| Crystal | Symmetry | Case | Functional | Result |
|---|---|---|---|---|
| Zn2Si2S3Te3 | C2/m | +1.5% shear strain between [001] and [010] | PET-OMAD-S (machine-learned potential) | strain energy per atom 0.304 meV per atom; τ_shear 0.292 GPa |
| Zn2SSe | R3m | -1.2% uniaxial strain along [0001] | DFT (PBEsol) | strain energy per atom 1.093 meV per atom; uniaxial stress (+ tensile, − compressive) -1.309 GPa |
| Sn2GeSe6 | - | sheet, +6% biaxial strain in its plane | PET-OMat-S (machine-learned potential) | strain energy per atom 61.16 meV per atom; mean in-plane stress (σxx + σyy)/2 (negative in compression) 3.389 N/m |
| orthorhombic FeSe2 | - | +1% biaxial strain in the (010) plane | DFT (PBE) | strain energy per atom 2.846 meV per atom; average in-plane normal stress (+ tensile, − compressive) 2.817 GPa |
| NiCu2Al | R-3m, No. 166 | +1.5% uniaxial strain along [0001] | EAM (force field) | strain energy per atom 1.248 meV per atom; uniaxial stress (+ tensile, − compressive) 2.093 GPa |
| ordered Ge0.25Si0.75 | P-4m2, No. 115 | -4.5% biaxial strain in the (001) plane, other dimensions held | GFN1-xTB (tight binding) | strain energy per atom 60.36 meV per atom; average in-plane normal stress (+ tensile, − compressive) -10.68 GPa |
| MgGeN2 | P21/c | +2% biaxial strain in the (010) plane | DFT (PBEsol) | strain energy per atom 5.719 meV per atom; average in-plane normal stress (+ tensile, − compressive) 4.005 GPa |
| NiZnSn2 | P-3m1, No. 164 | -3% biaxial strain in the (0001) plane | SevenNet-l3i5 (machine-learned potential) | strain energy per atom 12.34 meV per atom; average in-plane normal stress (+ tensile, − compressive) -3.362 GPa |